Computed values

At the HISS level, a neutral interstitial F atom in Br3Cs5I2 (C2/m, monoclinic) (30-atom host supercell) shows a net spin magnetization integrated over the cell of 1 Bohr magnetons and a maximum local spin moment of 0.259 Bohr magnetons.
At the PBEsol level, a neutral vacancy on the N sublattice (site 5 of 5) in Al5GaN5P (Cm, monoclinic) (36-atom host supercell) (remark: doubtful: two programs disagree under PBEsol) shows a net spin magnetization integrated over the cell of 1 Bohr magnetons.